1. Sb4Se3 (R-3m), at 3 GPa: PET-OMat-S+D3(BJ) (machine-learned potential) lowest q = 0 optical phonon frequency ν_opt (minus sign if imaginary) 48.12 cm⁻¹
2. AlGa3N3Sb (R3m): HISS calculated band gap 0.00 eV